Computed values

[DFT (LDA)] AgLa2Ni3Si4 (space group #115): DOS near EF (about ±0.4 eV) = 0.541 states/eV per atom
[r²SCAN+rVV10] Sr3Pd4Bi2Sb2 (space group P-3m1): DOS near EF (about ±0.4 eV) = 0.326 states/eV per atom
[TM] MoAl4 (space group I4/m), (100) surface, 16.4 Å film: theoretical VBM–CBM gap = 0.00 eV
[DFT-r2SCAN] Ge3Mo2 (space group #12), neutral interstitial germanium, 30-atom cell, Mo-rich: formation energy = 0.48 eV
[DFT-r2SCAN] Mo2NbSi8W (space group #139), neutral silicon-on-molybdenum antisite defect, 24-atom cell, from the pure elements: formation energy = 5.19 eV
[SevenNet-0 (machine-learned potential)] CuMg4Rh3 (space group #139): Voigt–Reuss–Hill shear modulus = 34.37 GPa, VRH Young's modulus = 93.24 GPa, elastic tensor component C11 = 172.9 GPa, elastic tensor component C12 = 51.99 GPa, elastic tensor component C13 = 99.70 GPa, elastic tensor component C33 = 123.9 GPa
[r²SCAN+D3(BJ)] beta-bismuth monoiodide (space group #12), neutral iodine monovacancy (site 1 of 2), 24-atom cell: net μ_spin per cell = 0.999 μ_B, maximum site-projected spin moment = 0.152 μ_B
[DFT-r2SCAN] HfZrN2O (space group I4mm), (100) surface, 4.0 Å film: conduction band minimum below the vacuum level = 1.72 eV
[HSE06+D3(BJ)] MoNbS10Ta3 (space group #8) (remark: doubtful: the average over energy may be far from the value at the Fermi level itself, and can even change the other way): DOS near EF (about ±0.4 eV) = 0.438 states/eV per atom
[HISS] CsRbPdSe2 (space group Imm2), (100) surface, 7.6 Å film: theoretical direct gap Eg,dir = 1.472 eV
[DFT (LDA)] Ge3NiPt2TiZr2 (space group #44) (remark: doubtful: it includes the strain energy of another functional's geometry): ΔEf = -0.91 eV per atom
[TM] AlC2Ta2Zr3 (space group #156), substitutional cadmium on the aluminum site, 1 in 4: DOS near EF (about ±0.4 eV) = 0.662 states/eV per atom